Calculated properties

Within DFT (PBEsol), Co3AsO8 in R-3m (at 20 GPa) (remark: doubtful: a reported test of magnetic order or of stability may not show what is said of it) is found to have a magnetic moment of 0.17 μB/atom.
Co5Mo3 in P4/mmm was studied in r2SCAN meta-GGA (remark: not the ground state), where its enthalpy of formation equals 0.16 eV atom⁻¹.
Within HSE06 hybrid DFT, full-Heusler TiRu2Si (+0.5% strain applied along the [110] axis) is found to have a calculated direct gap Eg,dir of 1.211 eV.
NiTlSe in C2/m was studied in HSE06 hybrid DFT, where its density of states within about 0.2 eV of the Fermi energy equals 0.207 states/eV per atom.
TlTiSe2 in C2/c, #15 was studied in r2SCAN meta-GGA, where its largest local magnetic moment (spin contribution) equals 0.866 μB.
Within r2SCAN meta-GGA, Ag3PSe4 in Pmn21, #31 is found to have an atomic volume of 24.3 Å³ per atom.
PdTe5 in C2/m (+2% biaxial strain in the (001) plane) was studied in PET-OMat-S (machine-learned potential), where its atomic volume equals 29.9 Å³ per atom.
copper metasilicate (CuSiO3) in R3c, #161 was studied in r²SCAN+SOC, where its largest local magnetic moment (spin contribution) equals 0.634 μB and its largest orbital moment magnitude on any atom equals 0.084 μB.
Within DFT-LDA, YPo in Fm-3m, #225 (remark: without LO-TO splitting) is found to have a highest optical phonon frequency at Γ of 161 cm^-1.
Cu3In2Sn3 in R-3m was studied in MS0 (remark: doubtful: it includes the strain energy of another functional's geometry), where its enthalpy of formation equals 0.21 eV atom⁻¹.
Within HSE06 hybrid DFT, HfWCN in P3m1 is found to have a calculated band gap of 0.00 eV.
Within HISS, TiWS3Se in R3m is found to have a calculated band gap of 0.00 eV.